Calculated properties

| Crystal | Symmetry | System | Method | Remark | Result |
|---|---|---|---|---|---|
| bare Co(0001) | - | surface Co atom (bonded to 9 Co, and to N of the adsorbate; 0.3 Å above the adsorbate-free surface's top heavy atom) beside intact adsorbed NEt3, coverage 1.19 per nm² | RPBE ΔSCF on r²SCAN+rVV10 geometries | its lab check passed, but had no case like this; its calibration, in a metal, may not carry over; about the mean of a spin-split line | binding energy of the Co 2p3/2 photoemission line (zero at the Fermi level, calibrated using one measured line) 778.08 eV |
| Ta atom inserted into amorphous Si3N4 | - | ensemble mean over amorphous models, lowest-energy site in each | r2SCAN meta-GGA | not checked against measurements; a learned potential made the glass; the guest binds to a flaw of the glass in some cells; charge or spin leaves the guest in some cells | (+/0) charge transition level above the VBM 1.84 eV |
| α-PdCl2(110) surface | - | reaction Pd* + 2 Cl* + 2 HNMe2(g) → Pd vacancy + Pd(NMe2)2(g) + 2 HCl(g) at a top Pd atom (originally bonded to 4 Cl), lateral cell area of 1.55 nm² | HSE06-D3(BJ)//r²SCAN+rVV10 | r2SCAN+rVV10 missed its lab check on which materials etch | overall reaction energy per atom removed 6.57 eV |
| a-SiOC (9 at.% C, H-free, Si42C10O64 supercell) | - | reaction Si-O + HBr → Si-Br + H-O of one molecule with one Si-O bond, lowest value found among bonds of this type | r²SCAN+rVV10 | this method missed its lab check on reaction energies; the glass is a bond-switching model | ΔE_r with respect to the isolated gas molecule and the empty glass host (exothermic if < 0) -1.04 eV |
| monoclinic zirconia | - | Sr-Nb pair (Sr_Zr–Nb_Zr), charge 0, spin 1/2, about C1 symmetry, nucleus: Zr with 7 O at 2.03 to 2.25 Å, 3.12 Å from the atom with the most spin | DD-PBE0 on HSE06 geometries | this charge is never the stable one; the isotropic part lacks core polarization | ⁹¹Zr anisotropic hyperfine coupling constant b (A∥ = a + 2b) 0.17 MHz |
| CHCCHC/RuAl(110) with mixed Al/Ru termination | - | - | rev-vdW-DF2 | - | net QTAIM charge on the adsorbate -1.70 e; ΔΦ_ads at an area of 1.01 nm² per adsorbate -0.34 eV; ω_max of the adsorbate (harmonic) 3057 cm⁻¹ |
| β-silicon nitride | - | Mg-Al pair (Mg_Si–Al_Si), lowest-energy structure taken separately for each charge | DD-r²SCAN | not checked against measurements | (0/-) charge transition level above the VBM 1.09 eV; pressure coefficient of ε(0/-1) − E_V -1 meV/GPa; pressure coefficient of E_C − ε(0/-1) 15 meV/GPa |
| Ag diffusion along the Σ5 (001) twist grain boundary in fcc Cu | - | - | r2SCAN meta-GGA | this method missed its lab check | activation energy Q for diffusion parallel to [310], incl. any defect formation 0.94 eV; activation energy Q for diffusion parallel to [-130], incl. any defect formation 1.06 eV; activation energy in the easiest direction minus the bulk value -0.86 eV; lowest grain-boundary diffusion activation energy relative to bulk, including the segregation energy -1.38 eV |
| clean Ge(001)-2×1 | - | reaction NH3(g) → NH2* + H* (dissociative adsorption; NH2 goes to the Ge atom and H to the Sn atom) at neighbouring atoms of two dimers in one row (bare Ge and bare Sn), 2.56 nm² cell | r²SCAN+rVV10 | - | interatomic distance of the newly created N-Ge bond in the reaction product 1.86 Å; interatomic distance of the newly created H-Sn bond in the reaction product 1.72 Å |
| wurtzite GaN with Be on 4.17% of the cation sites and Hf on 4.17% of the cation sites | - | stress-free, one quasi-random Ga44Be2Hf2N48 cell, uniform polarization reversal through the layered hexagonal structure | r²SCAN+rVV10 | - | V‡ per cation site 22.26 Å³; axial ratio c/a at the transition state 1.434; calculated band gap (at the transition state) 1.89 eV |
| supported Mn_6 cluster on Ru(0001) with a quarter-monolayer (2×2) adlayer of hcp-site O | - | unreacted adsorbed state | r²SCAN+rVV10 | this method missed its lab check; a larger cell may hold a lower, longer shape; rests on an intact structure that is metastable against reacting with the surface; the slab's magnetism may be an artefact | heaped or upright form energy, taken relative to the flat-lying form 0.90 eV |
| amorphous phase of In-Ga-Zn-O with 1:4:1 cation stoichiometry | - | O atom (bonded to 3 Ga at 1.84 to 1.91 Å) (the 3rd highest in coupling of 3 such), undefected host, quenched structure no. 4 | r2SCAN meta-GGA | such values missed their lab check; a learned potential made the glass | C_Q(¹⁷O) 3.95 MHz; asymmetry η_Q of the quadrupole coupling tensor 0.12 |
| Al(CH3CH(CH2)CH3)2I adsorbed on Al/Cu-terminated η2-CuAl(001) (axes b < c < a) | - | - | detailed balance with unit sticking on optB88-vdW//rev-vdW-DF2 | the same calculation in rev-vdW-DF2 missed its lab check on binding energies | log10 of the rate constant for desorption in s⁻¹ at 200 °C -2.7; log10 of the rate constant for desorption in s⁻¹ at 300 °C 1.0; log10 of the rate constant for desorption in s⁻¹ at 400 °C 3.6 |
| SiH3N(CH3)2(ads) → N(CH3)2(ads) + SiH3(ads) on the Si-terminated (10-12) surface of NbSi2 at a CH3 precoverage of 7.8 nm⁻² | - | simulation cell of 1.53 nm² in the surface plane | r²SCAN+rVV10//rev-vdW-DF2 | the same calculation in rev-vdW-DF2 missed its lab check on clean surfaces' barriers; the surface itself rearranges; the saddle has no imaginary mode on a rigid slab; the layer rearranges into a higher form than its reference, and a lower one may exist; may include a further rebuilding of the surface | E_a from the adsorbed reactant 1.51 eV |
| wurtzite gallium nitride | P6_3mc | Be-P pair (Be_i–P_N), charge +1, spin 1/2, about Cs symmetry, nucleus: P with 1 Be at 2.09 Å and 4 Ga at 2.24 to 2.26 Å, part of the defect, 2.09 Å from the atom with the most spin | HSE06 hybrid DFT | this charge is never the stable one | Voronoi atomic spin population ρ 0.039 electrons; s-orbital spin population in the atom's PAW sphere 0.003 electrons; local p-channel spin population (PAW-sphere projection) 0.004 electrons; integrated d spin density inside the atomic PAW sphere 0.013 electrons |
| HfO2 (polar orthorhombic, No. 29) doped with Y and P on 3.12% and 3.12% of the cation sites respectively | - | 0 GPa, Hf30YPO64 quasirandom supercell, single configuration | r²SCAN+rVV10 | - | ECN of Y 6.7; mean interatomic distance from Y to its bonded neighbors 2.262 Å; ECN of Hf 6.6; mean interatomic distance from Hf to its bonded neighbors 2.125 Å; ECN of P 4.0; mean interatomic distance from P to its bonded neighbors 1.570 Å |
| gas-phase protolysis Ir(CH2CHCHCH2)Cp + HCl → Ir(CH2CHCHCH2)Cl + CpH | - | - | transition-state theory with Eckart tunneling on ωB97M-V//ωB97X-D3(BJ) | this method missed its lab check on rates | decadic logarithm of the reaction rate constant in cm³ per molecule per second at 100 °C in the high-pressure limit -30.3; decadic logarithm of the reaction rate constant in cm³ per molecule per second at 200 °C in the high-pressure limit -26.6; decadic logarithm of the reaction rate constant in cm³ per molecule per second at 300 °C in the high-pressure limit -24.1; decadic logarithm of the reaction rate constant in cm³ per molecule per second at 400 °C in the high-pressure limit -22.4 |
| elementary step MoO2Br2* + B* ⟶ MoO2Br* + BBr* on B-precovered Mo(110) at 23.2 B per nm² | - | simulation cell of 1.12 nm² in the surface plane | optB88-vdW//rev-vdW-DF2 | the same calculation in rev-vdW-DF2 missed its lab check on clean surfaces' barriers | ΔE_TS relative to the clean surface (gas-phase reference for both) 2.35 eV |
| gaseous GaMe3(py) | - | name: trimethyl(pyridine)gallium | G0W0@ωB97X-D3(BJ)//ωB97X-D3(BJ) | - | IE of occupied level 1, numbered from the top with degenerate levels merged 8.8 eV |
| Al3Ir | P6_3/mmc | Na3As prototype, fully relaxed shear in the (01-10)[2-1-10] slip system | r2SCAN meta-GGA | - | volume strain ε_V under 21% applied shear strain 3.3 %; volume strain ε_V under 21.9% applied shear strain 3.6 % |
| amorphous SiO2 with 4.1 OH per nm² | - | band of the bend of OH bonded to Hf and Si (the lower in wavenumber of 2 such; one mode per cell) at the reacting site after the step (O)2HfCl2* + H2O → (O)2HfCl(OH)* + HCl (earlier: HfCl4 binds at O-H and loses Cl as HCl, then the grafted group loses Cl as HCl to another O-H), 1.5 nm² cell | rev-vdW-DF2 | not checked against measurements; one small patch, and a learned potential made the glass; the product may have lower forms; less sure, as it couples to atoms that were held | IR band intensity per simulation cell (electric field along the surface normal) 10 km/mol |
| monoclinic gallium oxide | - | Zn-Mg pair (Zn_Ga–Mg_Ga), charge -1, spin 1/2, on the Ga site with 4 O at a mean 1.84 Å and the Ga site with 6 O at a mean 2.00 Å, about C1 symmetry, nucleus: Mg with 6 O at 2.01 to 2.14 Å, part of the defect, 2.07 Å from the atom with the most spin | HSE06 hybrid DFT | - | ²⁵Mg nuclear quadrupole coupling constant -4.10 MHz; asymmetry of the EFG tensor 0.75; Voronoi atomic spin population ρ -0.004 electrons; s-orbital spin population in the atom's PAW sphere -0.001 electrons; local p-channel spin population (PAW-sphere projection) -0.001 electrons |
| ScF3(100) at its fivefold site | - | reaction Sc* + 3 F* + 2 Htfac(g) → Sc vacancy + ScF(tfac)2(g) + 2 HF(g) (tfac = trifluoroacetylacetonate) at a top Sc atom (originally bonded to 5 F), 1.62 nm² cell | HSE06-D3(BJ)//r²SCAN+rVV10 | r2SCAN+rVV10 missed its lab check on which materials etch; includes a rearrangement of the surface; the vacancy's form may be peculiar to r2SCAN+rVV10 | overall reaction energy per atom removed 4.59 eV |
| amorphous Ga-Zn oxide (Ga:Zn = 2:1) | - | O atom (bonded to 2 Ga and 1 Zn at 1.82 to 1.95 Å), defect-free, quenched sample 6 | HSE06 on r²SCAN geometries | such values missed their lab check; a learned potential made the glass | C_Q(¹⁷O) 5.01 MHz |
| rhodium aluminide (RhAl) | Pm-3m | He interstitial migration, He surrounded by 2 Al and 2 Rh at the rate-determining saddle point for three-dimensional diffusion | r2SCAN meta-GGA | - | ħω of He (softer of two modes perpendicular to the path, fixed host) 59 meV; ħω of He (stiffer of two modes perpendicular to the path, fixed host) 65 meV |
| wurtzite ZnO | P63mc | P on O's site, net spin 1 μB at charge +4 and 0 μB at charge +3 | DD-r²SCAN | it has rearranged away from the named sites; one charge is never the lowest (negative U); the same atoms are lower as another defect; an unsure charge correction; one vibration describes it poorly; from an extrapolated curve; such barriers missed their lab check, and real ones can be far lower | height of the crossing point above the initial-state minimum in the configuration coordinate diagram, electron capture at q = +4 0.52 eV |
| sinoite (disilicon dinitride oxide) | - | interstitial Cr atom (Cr_i), lowest-energy structure on the migration pathway | r2SCAN meta-GGA | a rival form or path lies close; not checked against measurements | relaxation volume (charge state +2, electron reservoir at the VBM) -8.0 Å³; relaxation volume in charge state +2 with the Fermi level at the conduction band minimum 13.3 Å³ |
| aqueous conversion of [Ru(HO2)2(H2O)4]²⁺ (octahedral, triplet, ligand bound by 2 O, protonated at O ×2) to [Ru(HO2)2(H2O)4]²⁺ (octahedral, singlet, ligand bound by 2 O, protonated at O ×2) | - | ligand, in any protonation state: peroxide | ωB97M-V/SMD//B3LYP-D4 with no outer waters | not checked against measurements; a ligand is largely a radical, so the oxidation state is only formal | standard Gibbs energy change (ΔG°, 25 °C) -16.7 kJ/mol |
| the reaction IrF6* → IrF5* + F* on Ir(211) precovered with 11.0 F per nm² | - | 1.09 nm² cell | harmonic transition-state theory on RPBE//rev-vdW-DF2 | the layer rearranges into a higher form than its reference, and a lower one may exist; the barrier may be too high, as the path starts above the reactants' lowest state; a lower path, on which other bonds change too, may exist; may be too fast, as any rise to the separated fragments isn't counted; the reactant is unbound in this method, so this means little | log10 of the rate constant of the forward reaction in s⁻¹ at 200 °C 3.6; log10 of the rate constant of the forward reaction in s⁻¹ at 300 °C 5.2; log10 of the rate constant of the forward reaction in s⁻¹ at 400 °C 6.4 |
| BN | F-43m | Mg on B's site next to Mg on B's site, charge -1, spin 1/2, about C2v symmetry, nucleus: Mg with 4 N at 1.82 to 1.86 Å, part of the defect, 1.86 Å from the atom with the most spin, mean of 2 alike | DD-PBE0 on HSE06 geometries | - | ²⁵Mg nuclear quadrupole coupling constant 16.9 MHz; Voronoi atomic spin population ρ 0.016 electrons |
| amorphous phase of In-Ga-Zn-O with 2:1:2 cation stoichiometry | - | nearest metal to an H on metal at an O vacancy holding one H (charge -1; with two electrons trapped on metals) | r²SCAN ΔSCF | not checked against measurements; a learned potential made the glass; without the cell's charged background, about 0.2 eV higher per unit of positive charge; some sites may ionize in a larger cell; most sites are probably less stable than at charge +1 | mean Zn 2p core-level binding-energy shift over 7 Zn sites (relative to the Zn mean in the defect-free film) 0.22 eV; ΔE_B(Zn 2p) relative to the Zn average in the defect-free film (minimum of 7 Zn sites) -0.04 eV; highest zinc 2p binding-energy shift among the 7 sites occupied by zinc, with that element's mean in the defect-free film taken as zero 0.56 eV |
| amorphous phase of In-Ga-Zn-O with 5:1:6 cation stoichiometry | - | Ga atom (bonded to 4 O; 2.42 Å from the defect) at an O vacancy with one H 2.7 Å away (charge -1; as H on metal; the missing O was bonded to 2 In and 2 Zn; the metals nearest to the vacant site are In at 1.7 Å, Zn at 1.9 Å, In at 2.0 Å, Zn at 2.7 Å and Ga at 3.6 Å) | HSE06 on r²SCAN geometries | such values missed their lab check; a learned potential made the glass; it may ionize in a larger cell; metals trap two of the electrons, and in HSE06 such forms are almost never as stable as charge +1 | ⁷¹Ga QCC (C_Q) -13.4 MHz |